hexagonal AlGaIn2O6 (P-6m2, hexagonal) by DFT-r2SCAN => mean electron mass 0.26 m_e
rhombohedral Ge7Si4Sn3 (R3m, rhombohedral) by PET-MAD-S 1.6 (machine-learned potential) => shear modulus (Hill average) 35.38 GPa, Young's modulus (Hill average) 89.62 GPa, elastic constant C11 115.0 GPa, elastic constant C12 40.94 GPa, elastic constant C13 33.40 GPa, elastic constant C33 130.6 GPa
LaNbO4 (I41/a), +2% biaxial strain in the (001) plane by PET-OMAD-S (machine-learned potential) => energy relative to the unstrained cell 6.348 meV/atom, mean in-plane stress, positive in tension 3.307 GPa
baddeleyite-type NOTa, -1.5% biaxial strain in the (001) plane by DFT-PBE => longest distance from O to its first shell of neighbours 2.191 Å, strain normal to the (001) plane 1.165 %
tetragonal InO4SrV (I4mm, tetragonal), at 7.5 GPa by DFT-r2SCAN (remark: doubtful: the cells may be in different spin or electronic states, so their differences needn't come from the stated change) => lattice constant a 3.715 Å, lattice constant c 12.35 Å, density 6.183 g/cm³, mean distance to the nearest neighbour 2.029 Å, shortest distance from In to its first shell of neighbours 2.173 Å, longest distance from In to its first shell of neighbours 2.656 Å
trigonal Hf3S2Se8V2 (P3m1, trigonal) by vdW-DF-cx (remark: doubtful: it includes the strain energy of another functional's geometry) => energy of formation -1.19 eV/atom
fluorite CdF2 (Fm-3m) by DFT-r2SCAN => mean electron mass 0.39 m_e; vs experimental value: electron mass 0.4 m_e
trigonal STe2Zn3 (P3m1, trigonal) by PET-OMAD-S+D3(BJ) (machine-learned potential) => shear modulus (Hill average) 25.64 GPa, Young's modulus (Hill average) 67.36 GPa, elastic constant C11 100.5 GPa, elastic constant C12 41.47 GPa, elastic constant C13 36.59 GPa, elastic constant C33 111.8 GPa
hexagonal Ge3Ni4Si3 (P-6m2, hexagonal) by DFT-PBE => energy of formation -0.28 eV/atom
tetragonal NbO6Pb2Zr (P4mm, tetragonal), +1.2% biaxial strain in the (001) plane by DFT-PBEsol => energy relative to the unstrained cell 2.596 meV/atom, mean in-plane stress, positive in tension 2.649 GPa
tetragonal Br4CdHg (P-4m2, tetragonal) by r2SCANh => calculated band gap 2.75 eV
MgCd2Te3 (P3m1), -1.2% uniaxial strain along [11-20] by HSE06@PBE => calculated smallest direct gap 1.771 eV
orthorhombic BaHf2O6Sn (Amm2, orthorhombic) by DFT-PBEsol (remark: doubtful: it includes the strain energy of another functional's geometry) => energy of formation -3.04 eV/atom
monoclinic F3La4N3 (P2/m, monoclinic) by DFT-PBE => calculated smallest direct gap 1.211 eV
monoclinic N5NbTi4 (C2/m, monoclinic), +1.5% biaxial strain in the (100) plane by PET-OMAD-S (machine-learned potential) => volume 9.7 Å³/atom
β-Ag2Te (P21/c), +1.5% biaxial strain in the (001) plane by DFT-PBEsol => calculated band gap 0.00 eV; vs experimental value: Ag2Te (P21/c): band gap 0.03 eV (p-type sample, from transport analysis assuming acoustic phonon scattering (r = 0))
CsCl-type AgBr (Pm-3m) by DFT-PBEsol => energy of formation -0.20 eV/atom; vs experimental value: AgBr (Fm-3m): formation enthalpy -100.37 kJ/mol (298 K)
hexagonal BrNTi2 (P-6m2, hexagonal), -2% biaxial strain in the (0001) plane by DFT-PBE => volume 13.3 Å³/atom
cubic Ir3Pd (Pm-3m, cubic) by DFT-PBEsol => bulk modulus 337 GPa
manganese aluminum boride MAB phase, +2.4% uniaxial strain along [100] by CHGNet 0.3.0 (machine-learned potential) => energy relative to the unstrained cell 2.323 meV/atom, uniaxial stress, positive in tension 3.309 GPa
tetragonal barium oxide (P4/nmm, tetragonal) by DFT (LDA) => mean electron mass 0.71 m_e; vs experimental value: BaO (phase not stated): electron mass 0.86 m_e (500 to 700 K, polaron, Hall mobility)
rhombohedral Bi2KLiO6 (R32, rhombohedral) by DFT-PBE (remark: doubtful: it includes the strain energy of another functional's geometry) => energy of formation -1.06 eV/atom
wurtzite AlN (P63mc), +1% uniaxial strain along [0001], other dimensions held by GW (G₀W₀@LDA) => calculated smallest direct gap 5.799 eV; vs experimental value: unstrained AlN (adamantine, P63mc): band gap 6.2 eV (300 K)
LiI (Fm-3m), at 1 GPa by HSE06@PBE => calculated band gap 5.28 eV; vs experimental value: LiI (Fm-3m) at ambient pressure: band gap 6.0 eV
monoclinic AlGaSb2 (Cm, monoclinic) by r2SCAN+rVV10 => calculated band gap 0.00 eV
beta-germanium nitride (P63/m, hexagonal), +2% biaxial strain in the (0001) plane by r2SCAN+D3(BJ) => mean electron mass 0.21 m_e
cubic FeNbO6Pb2 (Fm-3m, cubic), no spin by DFT-PBE (remark: doubtful) => density of states within about 0.4 eV of the Fermi level 0.431 states/eV per atom
CuSeO4 (Cmcm) by PBEsol+U => net moment 0.17 μB/atom
monoclinic CdS4Zn3 (Pm, monoclinic) by PET-OMat-S (machine-learned potential) => volume 21.6 Å³/atom
stannite-type CZTS, +0.8% biaxial strain in the (100) plane by DFT-PBE (remark: doubtful) => strain normal to the (100) plane -1.137 %
trigonal GdLaO2Se (P3m1, trigonal) by MACE-MPA-0 (machine-learned potential) => lowest optical phonon at the zone centre (negative if imaginary) 97.20 cm⁻¹
cubic perovskite AlBiO3, at 2.5 GPa by r2SCAN+D4 (remark: doubtful: it includes the strain energy of another functional's geometry) => enthalpy relative to the R3c structure 58.17 meV/atom